DFT results

Within r2SCAN+rVV10, ZnSbO$_2$Cl in P2$_1$/m is found to have a net spin moment of 0.00 Bohr magnetons per atom.
the cadmium tin bismuth phosphide Cd$_2$Sn$_2$Bi$_3$P in C2 was studied in r2SCAN+rVV10, where its net spin moment equals 0.00 Bohr magnetons per atom.
the barium strontium oxide Ba$_3$Sr$_4$O$_7$ in Immm was studied in r²SCAN, where its net spin moment equals 0.00 Bohr magnetons per atom.
Within r²SCAN, the scandium indium oxide Sc$_2$InO in P6$_3$/mmc is found to have a net spin moment of 0.00 Bohr magnetons per atom.
SrB$_4$O$_7$ in Pmn2$_1$ was studied in r2SCAN0, where its net spin moment equals 0.00 Bohr magnetons per atom.
double perovskite Sr$_2$ZnOsO$_6$ was studied in r²SCAN, where its net spin moment equals 0.20 Bohr magnetons per atom.
the barium manganese oxide BaMn$_6$O$_{12}$ in C2/m was studied in r2SCAN+U, where its net spin moment equals 0.00 Bohr magnetons per atom.
beta-NiB$_4$O$_7$ was studied in r2SCAN+U, where its net spin moment equals 0.00 Bohr magnetons per atom.
Within r²SCAN, α-SrCr$_2$O$_4$ is found to have a net spin moment of 0.00 Bohr magnetons per atom.
the hafnium indium nitride Hf$_2$InN in P6$_3$/mmc was studied in r²SCAN, where its net spin moment equals 0.00 Bohr magnetons per atom.
orthorhombic LaLuO$_3$ was studied in HSEsol, where its net spin moment equals 0.00 Bohr magnetons per atom.
Within r2SCAN+rVV10, BaCdSbH in P4/nmm is found to have a net spin moment of 0.00 Bohr magnetons per atom.